an N vacancy near the interface of Si3N4 on the polar faces of GaN, 1.5 Å into the amorphous Si3N4 from interface 1, the Ga face, (0001), of GaN against Si3N4, total charge +2, reaction: H in the N vacancy → the vacancy + H on a nearby anion / HISS + transition-state theory with a kT/h prefactor (remark: one path at one site in one model; not checked against measurements) / base-10 logarithm of the zero-point-corrected forward rate in s⁻¹ at 125 °C: -6.8 / base-10 logarithm of the zero-point-corrected forward rate in s⁻¹ at 400 °C: 1.5 / log10 kr (s⁻¹, ZPE-corrected, T = 125 °C): -16.7 / log10 kr (s⁻¹, ZPE-corrected, T = 400 °C): -4.4
TiN(111), with a full layer of O in the places of the next N, and H on one O in three versus amorphous HfO2 with 6.7 OH per nm², initial uptake of tetrakis(dimethylamido)hafnium after the inhibitor bis(dimethylamino)dimethylsilane (100 Pa; a full layer wherever it stays), precursor at 10 Pa / transition-state theory on r²SCAN+rVV10 (no better than guessing on published processes) (remark: this method missed its lab check on sticking probabilities; first steps on ideal surfaces, not a film's selectivity; one patch of a glass that a learned potential made; the limits are for a further step that takes 1 s or no time; this approach missed its lab check on selectivity; uptake on HfO2 is rough; uptake on oxidised TiN is rough) / lower limit of the base-10 logarithm of the rate of uptake on oxidised TiN relative to that on HfO2 at 150 °C: 10.1 / lower limit of the base-10 logarithm of the rate of uptake on oxidised TiN relative to that on HfO2 at 250 °C: 10.3 / lower limit of the base-10 logarithm of the rate of uptake on oxidised TiN relative to that on HfO2 at 350 °C: 10.5 / upper limit of log10 of the uptake rate on oxidised TiN over that on HfO2 at 150 °C: 15.3 / upper limit of log10 of the uptake rate on oxidised TiN over that on HfO2 at 250 °C: 14.6 / upper limit of log10 of the uptake rate on oxidised TiN over that on HfO2 at 350 °C: 14.1
α-cristobalite SiO2(101) with 4.9 Q3 silanols (single Si-OH) per nm², reaction O-BCl2* + H → O-BCl* + HCl (ligand's removal by a hydrogen atom; following O-H* + BCl3 → O-BCl2* + HCl; the grafted B is bonded to one O of the surface), 1.63 nm² surface cell / RPBE//r²SCAN+rVV10 (remark: not checked against measurements) / activation energy with respect to the adsorbed reactant: 0.66 eV / energy of the transition state above the separated reactants: 0.73 eV / reverse barrier height with respect to the products in their adsorbed state: 0.51 eV / overall reaction barrier, maximum energy rise from any state to a subsequent state, including product desorption: 0.73 eV
InGaZnO4 (amorphous), O atom (bonded to 2 In and 2 Zn; 3.35 Å from the defect) at interstitial H (charge -1; as a hydroxyl; nearest metals Ga at 2.4 Å, Ga at 2.4 Å, Zn at 2.6 Å, Zn at 3.1 Å and Zn at 3.1 Å) / HSE06 on r²SCAN geometries (remark: such values missed their lab check; a learned potential made the glass; metals trap two of the electrons, and in HSE06 such forms are almost never as stable as charge +1; includes a lasting rearrangement of the glass) / ¹⁷O C_Q: -3.86 MHz
a-In–Ga–Zn–O with cation ratio In:Ga:Zn = 1:3:2, O atom (bonded to 2 Ga and 1 Zn; 3.87 Å from the defect) at interstitial H (charge +1; as a hydroxyl; nearest metals Zn at 2.2 Å, Zn at 2.4 Å, Ga at 2.4 Å, Zn at 2.5 Å and Zn at 2.5 Å) / HSE06 on r²SCAN geometries (remark: such values missed their lab check; a learned potential made the glass) / ¹⁷O C_Q: 4.18 MHz
cyclo[C(CH2CH3)CH2CH2CHCHCH]* → cyclo[C(CH2CH3)CH2CHCHCHCH]* + H* on Mo(110) / rev-vdW-DF2 (remark: not checked against measurements) / reaction energy with each species adsorbed separately: -0.54 eV
gas-phase reaction ZnMe(tBu) → ZnHMe + Me2C=CH2 / ωB97M-V//PBE0-D3(BJ) (remark: not checked against measurements) / ΔH‡_298K for a single step: 195.9 kJ mol⁻¹ / Gibbs free energy of activation at 298 K and 1 bar (one step): 193 kJ mol⁻¹ / Gibbs free energy of activation at 500 K and 1 bar (one step): 191 kJ mol⁻¹ / Gibbs free energy of activation at 700 K and 1 bar (one step): 189 kJ mol⁻¹
β-Si3N4(0001) with 6.0 NH2 and 6.0 NH per nm², band of the symmetric N-H stretch of NH2 bonded to Si (one mode per cell) at the reacting site before the step N-MoF5* + NH3 → N-MoF4(NH2)* + HF (earlier: MoF6 binds at N-H and loses F as HF; one surface proton had also moved), 1.5 nm² cell / DFT (PBEsol) (remark: not checked against measurements; rough, from few k-points) / IR band intensity per simulation cell (sum over both field directions parallel to the surface): 140 km/mol
amorphous In-Ga-Zn oxide (In:Ga:Zn = 2:3:1), H atom (neighbours Ga at 1.61 Å (which has 3 O), In at 2.09 Å (5 O); nearest O at 2.68 and 2.69 Å) at an O vacancy holding one H (charge +1; as H on metal; the missing O was bonded to 1 In and 2 Ga; nearest metals Ga at 1.7 Å, In at 2.0 Å, Ga at 2.8 Å, Ga at 2.9 Å and Ga at 3.3 Å) / r2SCAN meta-GGA (remark: such values missed their lab check, which had only other elements; a learned potential made the glass) / ²H NMR quadrupolar coupling parameter C_Q: 0.073 MHz / asymmetry parameter η of the electric field gradient tensor: 0.22
an extra Sb atom in hydrogenated amorphous silicon carbonitride (SiCN:H) with 39% H, charge 0, mean over cells / DD-PBE0 on r²SCAN geometries (remark: not checked against measurements; the glass is a bond-switching model; charge or spin leaves the guest in some cells) / energy barrier to migrate 10 Å from the most stable site: 2.84 eV
bare Ru(0001), trimethylaluminium adsorbed on a full inhibitor layer of (dimethylamino)trimethylsilane (bound by SiMe3(NMe2) → SiC5H14N* + ½ H2; 1.9 per nm²), less one molecule per cell,, 1.57 nm² cell / transition-state theory on r²SCAN+rVV10 (remark: not checked against measurements; with estimated vibrations) / kB T² d ln k_des/dT for molecular desorption at 250 °C: 1.96 eV / log10 A (s⁻¹), molecular desorption, 250 °C: 18.5 / base-10 logarithm of the rate constant for desorption of the intact molecule in s⁻¹ at 150 °C: -4.9 / base-10 logarithm of the rate constant for desorption of the intact molecule in s⁻¹ at 250 °C: -0.4 / base-10 logarithm of the rate constant for desorption of the intact molecule in s⁻¹ at 350 °C: 2.6
anosovite-type tantalum(V) nitride, point defect Si_N, occupying 8f with 4 Ta neighbours at an average 2.12 Å / DD-RSH-CAM (remark: a lower state may be missing; an unsure finite-size correction; this method missed its lab check) / transition level (5+/7+) above Ev: 1.80 eV / transition level (5+/7+) below Ec: 0.50 eV
surface reaction BHCl2_ads → BCl2_ads + H_ads on single-crystal Cu(111) / RPBE//rev-vdW-DF2 / TS energy vs. gas-phase reactant: 0.80 eV
silicon-containing Σ = 3 (112)[1-10] symmetrical tilt boundary in face-centred cubic Rh, solute in place of Rh, solute density per area 2.83 nm⁻² / r2SCAN meta-GGA / smallest distance between an silicon atom and any rhodium atom: 2.51 Å / Q_Bader of solute Si: 0.75 e / GB expansion along the plane normal, referenced to the clean GB: -0.05 Å
amorphous HfO2 surface with an OH density of 6.7 nm⁻², bis(ethylcyclopentadienyl)ruthenium adsorbed on a full inhibitor layer of aniline (bound by aniline + OH* → C6H6N* + H2O; 4.2 per nm²), less one molecule per cell,, 1.19 nm² supercell / transition-state theory on r²SCAN+rVV10 (remark: not checked against measurements; one patch of a glass that a learned potential made; with estimated vibrations) / kB T² d ln k_des/dT for molecular desorption at 250 °C: 0.68 eV / log10 A (s⁻¹), molecular desorption, 250 °C: 18.2 / base-10 logarithm of the rate constant for desorption of the intact molecule in s⁻¹ at 150 °C: 10.1 / base-10 logarithm of the rate constant for desorption of the intact molecule in s⁻¹ at 250 °C: 11.7 / base-10 logarithm of the rate constant for desorption of the intact molecule in s⁻¹ at 350 °C: 12.7
Si2Cl6 fragmentation from the adsorbed state to give 2 SiCl3* on Si-terminated, (210)-oriented TiSi (cell edges b < c < a) / optB88-vdW//rev-vdW-DF2 (remark: the same calculation in rev-vdW-DF2 missed its lab check; DFT didn't follow the whole path) / reaction barrier measured from the adsorbed reactant: 0.39 eV / TS energy vs. gas-phase reactant: -0.72 eV
La2MgCu2 (P4/mbm), r2SCAN-relaxed structure / HSE06 + Boltzmann transport with a constant mean free path (remark: the same calculation in r2SCAN missed its lab check) / ordinary low-field Hall coefficient RH for B ∥ a at 295 K (negative for electrons): -0.130 ×10⁻¹⁰ m³/C / low-field ordinary Hall coefficient RH at 295 K for B ∥ c: -1.94 ×10⁻¹⁰ m³/C / ordinary RH at 295 K (low-field limit, directional average, negative if electron-like): -0.732 ×10⁻¹⁰ m³/C
gas-phase EI fragmentation pathway SiHFClI + e⁻ → SiHFI + Cl⁺ + 2e⁻ / ωB97M-V//ωB97X-D3(BJ) (remark: not checked against measurements) / reaction threshold energy from thermochemistry at 0 K: 17.79 eV
(10-14)-oriented MgCl2 surface, reaction Mg* + 2 Cl* + CH3CN(g) → Mg vacancy + MgCl2(CH3CN)(g) at a top Mg atom (originally bonded to 5 Cl), 1.56 nm² surface cell / r²SCAN+rVV10 (remark: not checked against measurements) / overall ΔE per removed atom: 2.24 eV
boron at the coincidence-lattice interface of iridium (111) with the nitrogen-terminated (111) face of TiN, 1.02 nm² of interface per solute atom, surface cell ratio 16:13, relative rotation 13.9°, residual TiN strain 0.8% / 0.8% / RPBE (remark: not checked against measurements; an idealized interface, with no sites tried inside the TiN) / min E_seg vs. interstitial solute in bulk Ir (E_seg < 0: segregation favored): -1.47 eV
pristine RuAl (110) facet, surface Ru atom (bonded to 6 Al and 4 Ru, and to 2 Br of the adsorbate; 0.3 Å above the adsorbate-free surface's top heavy atom) beside reacted SiBr4 (split into BrSi (on Ru), 2 × Br (on Al and Ru) and Br (on Ru)), surface concentration Γ = 1.00 nm⁻² / RPBE ΔSCF on r²SCAN+rVV10 geometries (remark: its lab check passed, but had no case like this; other products may be lower) / Ru 3d5/2 chemical shift referenced to the substrate's own Ru 3d5/2 line: 0.24 eV
amorphous SiOCN with 11% H (modelled as Si40O40N18C10H14), one H2 molecule, at one cell's lowest site, centred 2.63 Å from the nearest atom of the undisturbed glass, closest contact H to H 2.58 Å / r²SCAN on r²SCAN+rVV10 geometries (remark: not checked against measurements; the glass is a bond-switching model) / incorporation energy relative to the isolated gas species (negative if bound): -0.05 eV
cleavage of chlorine from surface-bound SiClF, with SiF and Cl both staying adsorbed, on tetragonal WSi2(112) terminated by silicon / RPBE//rev-vdW-DF2 (remark: not checked against measurements; the surface itself rearranges) / reaction energy with each species adsorbed separately: -0.23 eV
amorphous In-Ga-Zn oxide (In:Ga:Zn = 2:2:1), Ga atom (bonded to 4 O; 3.47 Å from the defect) at interstitial H (charge -1; as a hydroxyl; nearest metals Zn at 2.4 Å, In at 2.7 Å, In at 2.8 Å, Ga at 2.9 Å and In at 3.1 Å) / LAK on r²SCAN geometries (remark: such values missed their lab check; a learned potential made the glass; metals trap two of the electrons, and in HSE06 such forms are almost never as stable as charge +1) / nuclear quadrupole coupling constant C_Q of ⁷¹Ga: -13.6 MHz
gas-phase EI fragmentation pathway CrO3 + e⁻ → CrO2 + O⁺ + 2e⁻ / ωB97M-V//ωB97X-D3(BJ) (remark: not checked against measurements; unsure, as CCSD(T) disagrees; the double hybrid and the other functionals disagree) / reaction threshold energy from thermochemistry at 0 K: 17.69 eV
Al diffusion along the coincidence interface of Cu(111) with C-terminated 3C-SiC(-1-1-1), matched at 13:9 surface cells, rotated by 13.9°, SiC strained by -1.4% and -1.4% / r2SCAN meta-GGA (remark: this method missed its lab check; an idealized interface) / migration energy of the substitutional aluminum–copper vacancy complex along [-101]: 0.72 eV / migration energy of the substitutional aluminum–copper vacancy complex along [1-21]: 0.72 eV
layered hexagonal (held flat) ZnO with Ti on 2.08% of the cation sites and compensating vacancies on 2.08% of the cation sites, stress-free, one quasi-random Zn46TiO48 cell / DFT-LDA (remark: the same calculation in HSE06 missed its lab check) / calculated band gap (counting any defect levels): 0.9 eV
Sb on Ga's site in free-standing monolayer GaSe / r²SCAN+rVV10 + spin-orbit coupling (remark: such values missed their lab check) / double donor level (+/2+) above Ev: -0.03 eV / double donor level (+/2+) below Ec: 2.60 eV / (+2/+1) transition level referenced to vacuum: -6.09 eV / donor level (0/+) above Ev: 0.61 eV / donor level (0/+) below Ec: 1.96 eV / (+1/0) transition level referenced to vacuum: -5.45 eV
silicon, C_Si-Cr_i, most stable geometry for each charge state / HSE06 hybrid DFT / ΔE^f (q = 0, hydrostatic, ΔV/V0 = -1.5%): -73 meV / ΔE^f (q = 0, hydrostatic, ΔV/V0 = +1.5%): 67 meV / change in defect formation energy at -2% biaxial strain in the (001) plane, most favorable orientation, charge state 0: -153 meV / change in defect formation energy at +2% biaxial strain in the (001) plane, most favorable orientation, charge state 0: 82 meV / formation enthalpy change of the defect in charge state 0 with uniaxial loading along [110] to -1% strain, preferred orientation: -105 meV / formation enthalpy change of the defect in charge state 0 with uniaxial loading along [110] to +1% strain, preferred orientation: -56 meV
H-terminated Ge(100)-(2×1) with one H per dimer atom, reaction Ge-H* + MoO2Cl2 → Ge-MoO2Cl* + HCl (ligand exchange on a hydrogen-ended surface), 1.28 nm² surface cell / r²SCAN+rVV10 / zero-point energy correction to the activation energy from the adsorbed state: -0.09 eV / ZPE correction to the apparent activation barrier, measured from the separated reactants: -0.07 eV / zero-point vibrational contribution to ΔE_ads in the pre-reaction state: 0.02 eV / difference in zero-point energy between the separated products and the separated reactants (products minus reactants): -0.04 eV
Si-substituted HfO2 in the antipolar orthorhombic Pbca structure (3.12% of cation sites) with uncompensated vacancies on 3.12% of the O sublattice, fully relaxed, single Hf31SiO62 SQS / HSE06 on r²SCAN+rVV10 geometries (remark: not checked against measurements) / energy referenced to the polar Pca21 structure: -23.3 meV per formula unit
amorphous In-W-O (In:W = 14:1) / r2SCAN meta-GGA (remark: a learned potential made the glass; not checked against measurements) / share of linked metal-oxygen polyhedra that share a corner: 67 % / share of linked metal-oxygen polyhedra that share an edge: 32 % / share of linked metal-oxygen polyhedra that share a face: 1 %